Simulation summary

crystal & symmetry & functional & result \\
\hline
CdHg₂Te₃ & Cc & r2SCAN+rVV10 & single-crystal elastic constant C11 64.9 GPa; single-crystal elastic constant C12 33.9 GPa; single-crystal elastic constant C13 30.0 GPa; single-crystal elastic constant C22 64.9 GPa; single-crystal elastic constant C23 30.0 GPa; single-crystal elastic constant C33 69.1 GPa \\
NScZr & P3m1 & r2SCAN & single-crystal elastic constant C11 269 GPa; single-crystal elastic constant C12 53.6 GPa; single-crystal elastic constant C13 55.6 GPa; single-crystal elastic constant C33 233 GPa; single-crystal elastic constant C44 17.2 GPa; single-crystal elastic constant C14 23.3 GPa \\